Formula; Space group; Case; Theory; Remark; Formation energy [eV]
Co9B2Si4; I-42m; neutral vacant silicon site, 30-atom simulation cell, with respect to the elemental phases; r²SCAN+rVV10; doubtful: it includes the strain energy of another functional's geometry; 3.17